Computed values

AgAu₂In₂Mg₅ (P4/mbm); r2SCAN meta-GGA; In 5p orbital occupancy per atom: 2.8; E_F-referenced center of mass of the occupied In 5p partial DOS: -2.82 eV
Mn3CrP6Te2O24 (P1); r2SCAN+U; Te 5s orbital occupancy per atom: 1.5; band center ε_5s − E_VBM of occupied Te states: -9.83 eV; Te 5p orbital occupancy per atom: 1.8; band center ε_5p − E_VBM of occupied Te states: -6.49 eV; O 2p orbital occupancy per atom: 5.0; band center ε_2p − E_VBM of occupied O states: -3.98 eV
Cl₂CoCu₃F₆ (C2/m); r2SCAN+U; Cu 3d orbital occupancy per atom: 9.2; band center ε_3d − E_VBM of occupied Cu states: -3.81 eV; Co 3d orbital occupancy per atom: 7.1; band center ε_3d − E_VBM of occupied Co states: -2.12 eV; Cl 3p orbital occupancy per atom: 5.5; band center ε_3p − E_VBM of occupied Cl states: -2.55 eV
CoPtTe4 (C2/m); r2SCAN+rVV10; Te 5p orbital occupancy per atom: 4.1; E_F-referenced center of mass of the occupied Te 5p partial DOS: -3.48 eV
HfN₈Na₄U₃ (R3̄m); r2SCAN meta-GGA; N 2p orbital occupancy per atom: 3.9; band center ε_2p − E_VBM of occupied N states: -2.98 eV
BiP₂Sc₄ (Cmcm); r2SCAN meta-GGA; Sc 3d orbital occupancy per atom: 1.9; E_F-referenced center of mass of the occupied Sc 3d partial DOS: -2.21 eV; Bi 6s orbital occupancy per atom: 1.7; E_F-referenced center of mass of the occupied Bi 6s partial DOS: -11.31 eV; Bi 6p orbital occupancy per atom: 4.0; E_F-referenced center of mass of the occupied Bi 6p partial DOS: -2.84 eV
BaCa3Rh (P1); r2SCAN meta-GGA; Ba 5p orbital occupancy per atom: 6.0; E_F-referenced center of mass of the occupied Ba 5p partial DOS: -14.33 eV; Rh 4d orbital occupancy per atom: 9.1; E_F-referenced center of mass of the occupied Rh 4d partial DOS: -1.91 eV
CeMnH5 (Cmcm); r2SCAN meta-GGA; Ce 5d orbital occupancy per atom: 2.1; E_F-referenced center of mass of the occupied Ce 5d partial DOS: -4.16 eV; Ce 4f orbital occupancy per atom: 1.1; E_F-referenced center of mass of the occupied Ce 4f partial DOS: -0.68 eV; Mn 3d orbital occupancy per atom: 5.9; E_F-referenced center of mass of the occupied Mn 3d partial DOS: -1.80 eV
Hf₃Sn (Pm3̄m); r2SCAN meta-GGA; Hf 5d orbital occupancy per atom: 3.1; E_F-referenced center of mass of the occupied Hf 5d partial DOS: -1.81 eV; Sn 5s orbital occupancy per atom: 1.2; E_F-referenced center of mass of the occupied Sn 5s partial DOS: -8.52 eV; Sn 5p orbital occupancy per atom: 3.0; E_F-referenced center of mass of the occupied Sn 5p partial DOS: -3.37 eV
ordered Hf₀.₅Zr₀.₅Fe₅ (Pmmm); r2SCAN meta-GGA; Hf 5d orbital occupancy per atom: 3.1; E_F-referenced center of mass of the occupied Hf 5d partial DOS: -2.43 eV; Zr 4d orbital occupancy per atom: 3.1; E_F-referenced center of mass of the occupied Zr 4d partial DOS: -2.32 eV; Fe 3d orbital occupancy per atom: 6.8; E_F-referenced center of mass of the occupied Fe 3d partial DOS: -2.43 eV
La2Pd3Ga (Fmmm); r2SCAN meta-GGA; Ga 4s orbital occupancy per atom: 1.2; E_F-referenced center of mass of the occupied Ga 4s partial DOS: -6.56 eV; Ga 4p orbital occupancy per atom: 2.0; E_F-referenced center of mass of the occupied Ga 4p partial DOS: -2.40 eV
MgHgSe2 (Pmn21); r2SCAN+rVV10; Hg 5d orbital occupancy per atom: 10; band center ε_5d − E_VBM of occupied Hg states: -6.36 eV; Se 4p orbital occupancy per atom: 5.2; band center ε_4p − E_VBM of occupied Se states: -2.19 eV
C₁₀H₆Cl₆HgN₂ (P4̄b2); r2SCAN+rVV10; H 1s orbital occupancy per atom: 0.7; band center ε_1s − E_VBM of occupied H states: -6.08 eV; Cl 3p orbital occupancy per atom: 5.2; band center ε_3p − E_VBM of occupied Cl states: -2.41 eV
AgCu₂F₈Ge (P1̄); r2SCAN+U; Ge 4p orbital occupancy per atom: 0.7; E_F-referenced center of mass of the occupied Ge 4p partial DOS: -8.27 eV; F 2p orbital occupancy per atom: 5.6; E_F-referenced center of mass of the occupied F 2p partial DOS: -5.96 eV
H₃Na (C2/m); r2SCAN+rVV10; H 1s orbital occupancy per atom: 1.2; band center ε_1s − E_VBM of occupied H states: -4.42 eV
Au₃ClCs₆F₂ (C2/m); r2SCAN+rVV10; Cs 5p orbital occupancy per atom: 6.0; band center ε_5p − E_VBM of occupied Cs states: -8.64 eV; Au 5d orbital occupancy per atom: 9.9; band center ε_5d − E_VBM of occupied Au states: -2.20 eV; Cl 3p orbital occupancy per atom: 5.8; band center ε_3p − E_VBM of occupied Cl states: -3.12 eV
B₂CoFeLa (I4̄m2); r2SCAN meta-GGA; La 5d orbital occupancy per atom: 2.0; E_F-referenced center of mass of the occupied La 5d partial DOS: -2.81 eV; La 4f orbital occupancy per atom: 0.2; E_F-referenced center of mass of the occupied La 4f partial DOS: -2.04 eV; Fe 3d orbital occupancy per atom: 6.9; E_F-referenced center of mass of the occupied Fe 3d partial DOS: -1.86 eV
La2Sc2Ge2H (I4/mmm); r2SCAN meta-GGA; Ge 4s orbital occupancy per atom: 1.4; E_F-referenced center of mass of the occupied Ge 4s partial DOS: -8.23 eV; Ge 4p orbital occupancy per atom: 3.2; E_F-referenced center of mass of the occupied Ge 4p partial DOS: -2.02 eV; H 1s orbital occupancy per atom: 1.2; E_F-referenced center of mass of the occupied H 1s partial DOS: -6.04 eV
AuGa₂Pt (C2/m); r2SCAN meta-GGA; Ga 4p orbital occupancy per atom: 2.0; E_F-referenced center of mass of the occupied Ga 4p partial DOS: -4.05 eV
hexagonal copper(II) sulfide; r2SCAN meta-GGA; Cu 3d orbital occupancy per atom: 9.7; E_F-referenced center of mass of the occupied Cu 3d partial DOS: -2.42 eV; S 3p orbital occupancy per atom: 4.7; E_F-referenced center of mass of the occupied S 3p partial DOS: -4.55 eV
Y2IrPt3Ga4 (P-4m2); r2SCAN meta-GGA; Y 4d orbital occupancy per atom: 1.9; E_F-referenced center of mass of the occupied Y 4d partial DOS: -2.82 eV; Ir 5d orbital occupancy per atom: 8.1; E_F-referenced center of mass of the occupied Ir 5d partial DOS: -2.74 eV; Pt 5d orbital occupancy per atom: 8.9; E_F-referenced center of mass of the occupied Pt 5d partial DOS: -3.84 eV
Ga₃Lu₅O (I4/mcm); r2SCAN meta-GGA; Ga 4p orbital occupancy per atom: 2.6; E_F-referenced center of mass of the occupied Ga 4p partial DOS: -1.89 eV; O 2p orbital occupancy per atom: 4.8; E_F-referenced center of mass of the occupied O 2p partial DOS: -6.17 eV
AsCoSb (Pmn2₁); r2SCAN meta-GGA; Co 3d orbital occupancy per atom: 8.0; E_F-referenced center of mass of the occupied Co 3d partial DOS: -1.78 eV; Sb 5s orbital occupancy per atom: 1.7; E_F-referenced center of mass of the occupied Sb 5s partial DOS: -9.43 eV; Sb 5p orbital occupancy per atom: 3.2; E_F-referenced center of mass of the occupied Sb 5p partial DOS: -3.52 eV
AgBi₂IrO₈ (Cmmm); r2SCAN meta-GGA; Ag 4d orbital occupancy per atom: 9.3; E_F-referenced center of mass of the occupied Ag 4d partial DOS: -3.55 eV; Bi 6s orbital occupancy per atom: 1.4; E_F-referenced center of mass of the occupied Bi 6s partial DOS: -9.24 eV; Bi 6p orbital occupancy per atom: 1.1; E_F-referenced center of mass of the occupied Bi 6p partial DOS: -5.16 eV